Within r2SCAN, an ordered alloy with molybdenum at a site fraction x = 1/16 on the ruthenium sublattice of Ru in P6_3/mmc (P-6m2 Ru15Mo cell, zero net charge, [0001] tensile loading, transverse and shear stresses relaxed) is found to have a length of the most stretched Ru–Ru bond at 10% tensile strain of 2.808 Å, a length of the most stretched Ru–Ru bond at 11% tensile strain of 2.876 Å, a length of the most stretched Ru–Ru bond at 11.4% tensile strain of 2.912 Å, a length of the most stretched Ru–Ru bond at 11.8% tensile strain of 2.924 Å and a length of the most stretched Ru–Ru bond at 12.5% tensile strain of 3.006 Å.